formula; system; method; remark; common logarithm of the net per-site reaction rate in s⁻¹ at 250 °C, competition from other reactions ignored; common logarithm of the net per-site reaction rate in s⁻¹ at 400 °C, competition from other reactions ignored; common logarithm of the net per-site reaction rate in s⁻¹ at 550 °C, competition from other reactions ignored
a-SiO2 slab with 4.1 surface OH per nm²; "reaction O-H* + MoCl5 → O-MoCl4* + HCl at a full inhibitor layer of HCOOH (bound by HCOOH + OH* → CHO2* + H2O; 4.1 per nm²), less one molecule per cell,, lateral cell area 1.45 nm², under 10 Pa of gas"; transition-state theory on optB88-vdW//r2SCAN+rVV10; "not checked against measurements; one patch of a glass that a learned potential made; the slab has a lower form; with estimated vibrations"; -7.4; -6.0; -5.1